Compound, Symmetry, Case, Functional, Remark, Result, experimental value
AgCuZnGeTe4, I-4, -, HSE06, -, calculated minimum direct band gap 0.42 eV; bandgap calculated with spin–orbit coupling (SOC) 0.19 eV; density 5.84 g/cm^3; formation energy with respect to competing phases 20 meV/atom, -
chalcopyrite CdSiAs2, I-42d, -, HSE06+D3, -, average volume per atom 23.0 Å3/atom, -
CuAl3As2Se2, P-4m2, -, an optimally tuned hybrid (PBE-based), -, tuned short-range exact-exchange admixture 28.0 %; mean-square spread of the Wannier orbital chosen for optimal tuning 0.65 Å², -
LiHfS2, R3m, -, r2SCAN, -, average volume per atom 17.9 Å3/atom, -
Ta5W2, I4/mmm, (110) surface, r2SCAN, -, surface energy 2.80 J m⁻², -
Th2(CN2)N2, P-3m1, -, r2SCAN, -, average volume per atom 16.4 Å3/atom, -
ZrBe2, P6/mmm, -, r2SCAN, -, v_F (rms) 4.81 10⁵ m/s, -
hexagonal Laves phase MgIr2, -, -, PBEsol, -, density 14.12 g/cm^3; formation energy with respect to competing phases 30 meV/atom; DOS(E_F) 0.77 per eV per atom, -
Mg2SiO4, P-3m1, (02-21) slab, r2SCAN, may be polar, surface energy 1.63 J m⁻², -
AgZnGaSe3, Cm, -, HSE06, -, calculated energy gap 1.14 eV, -
Zn3InAlO6, R3m, -, r2SCAN, -, enthalpy of formation -2.05 eV atom⁻¹, -
MgAl2GeN4, Pmn21, (210) surface, r2SCAN, -, surface energy 2.15 J m⁻², -
Zn2PN3, Cmc21, -, Boltzmann equation in the hybrid HSE06, -, "ratio of coherences' conductivity κ_C to total lattice thermal conductivity at room temperature (Boltzmann equation, HSE06) 0.65 %; ratio of κ_L along the most conductive direction to that along the least conductive at room temperature (Boltzmann transport, HSE06) 1.23; lowest principal lattice thermal conductivity (LTC) at room temperature from an HSE06 phonon BTE calculation 26.46 W m⁻¹ K⁻¹; avg. phonon linewidth/frequency (300 K, BTE, HSE06) 1.07 %; orientation-averaged phonon thermal conductivity at room temperature calculated with the HSE06 hybrid functional 29.4 W m⁻¹ K⁻¹", -
fcc Pd, -, (331) slab, PBEsol, -, work function φ 5.05 eV, "Pd (Fm-3m): work function 4.99 eV (Richardson value, thermionic emission)"
MnP-type CrP, Pnma, -, LDA, -, total magnetic moment per atom 0.00 μB per atom, -
zinc blende AlP, F-43m, -, "full matrix elements in PBEsol, on HSE06's bands", -, mobility of holes computed using the full matrix elements 100 cm² V⁻¹ s⁻¹, -